Computed values

| formula | space group | theory | Ni-site bond length averaged over the 3 nearest neighbours [angstrom] |
|---|---|---|---|
| MnNiB2P2 | Pm | GGA-PBEsol | 2.124 |